Computed values

AlH3(NMe3) adsorbed on bare CoSi2(111), ending in a Si-Co-Si trilayer, coverage 0.91 per nm², intact; r2SCAN+rVV10 (remark: at best metastable, as a reacted form is lower in r2SCAN+rVV10); largest Δr(C–N) upon adsorption: 0.010 Å